Simulation summary

YNbGe (space group P4/nmm) by PET-MAD-S 1.6 (machine-learned potential) → volume 21.4 Å³ per atom